compound; system; theory; remark; log10 of the backward rate constant in s⁻¹ (300 °C, per site at unit coverages); log10 of the reaction probability per collision from the gas (300 °C)
the reaction Ru(PhEt)(chd)* → Ru(PhEt)* + chd* on Ru(10-11); PhEt: ethylbenzene, chd: 1,3-cyclohexadiene; harmonic transition-state theory on r2SCAN+rVV10//rev-vdW-DF2; "the same calculation in rev-vdW-DF2 missed its lab check on barriers; only an estimate, as no saddle converged"; -32.6; -0.3